Computed values

HfO2 (Pca21), C on O's site next to Zr on Hf's site, charge +1, at a 4-fold site of O, C1 symmetry
functional: PBEsol at r2SCAN's lattice
d(C–O) at the defect: 1.430 angstrom

uncovered (111) face of platinum, C atom (in C3NiO3; bonded to O and Ni, and to Pt of the surface; one of 2 alike) of the adsorbed product of the step Ni(CO)4 → Ni(CO)3* + CO*, coverage 0.94 per nm²
functional: r2SCAN+rVV10
remark: the program warned about the relaxation's electronic state; the product may have lower forms
carbon–oxygen bond length: 1.16 angstrom
carbon–nickel bond length: 1.92 angstrom
r(C_ads–Pt_surf): 1.96 angstrom
height along the surface normal, measured from the adsorbate-free slab's topmost heavy atom: 2.1 angstrom

bare Cu(111), C atom (bonded to O and 2 C; one of 2 alike) of intact adsorbed 2,2,6,6-tetramethyl-3,5-heptanedione (enol), coverage 0.67 per nm²
functional: r2SCAN+rVV10
carbon–oxygen bond length: 1.27 angstrom
smallest bond length d(C–C): 1.42 angstrom
longest C–C bond length: 1.53 angstrom
height along the surface normal, measured from the adsorbate-free slab's topmost heavy atom: 3.3 angstrom

pristine rutile TiO2(110), C atom (in C5HF6O2; bonded to O and 2 C; one of 2 alike) of reacted hexafluoroacetylacetone (enol) (split into C5HF6O2 (on Ti) and H (on O)), coverage 0.87 per nm²
functional: r2SCAN+rVV10
remark: other products may be lower
carbon–oxygen bond length: 1.26 angstrom
smallest bond length d(C–C): 1.39 angstrom
longest C–C bond length: 1.54 angstrom
height along the surface normal, measured from the adsorbate-free slab's topmost heavy atom: 1.7 angstrom

HfZrO4 (Pc, no. 7), C_O-Y_Hf pair, polar orthorhombic phase, Hf and Zr in alternate (001) planes, charge -1, at a 4-fold site of O, C1 symmetry
functional: r²SCAN
d(C–O) at the defect: 1.576 angstrom
total magnetic moment (spin contribution): 0 Bohr magnetons